r2SCAN+U run on IrV3O9 in C2/c finished: m*_DOS (electrons) = 2.8 m_0, effective conduction band density of states (300 K) = 1.2e+20 per cm³, splitting between the lowest and second-lowest conduction bands = 0.03 eV, effective mass of holes = 2.3 m_0, mh* (DOS) = 4.5 m_0, effective DOS Nv (T = 300 K) = 2.4e+20 per cm³
r²SCAN run on Cu₂ScSn₂Zr in P3m1 finished: calculated bandgap = 0.00 eV